Simulation summary

With r²SCAN on HSE06 geometries, we obtain for the Sc_La defect in A-type La2O3 (charge -1, spin 1/2, about Cs symmetry, nucleus: La with 7 O at 2.34 to 2.84 Å, with the most spin) (remark: hardly checked against measurements for such a metal; the cell is far too small for this state; the orbital term is left out, and may be large; the isotropic part lacks core polarization) a ¹³⁹La isotropic hyperfine coupling constant of 12.5 MHz and a ¹³⁹La dipolar hyperfine term A_dip (A∥ = A_iso + 2A_dip) of 4.59 MHz.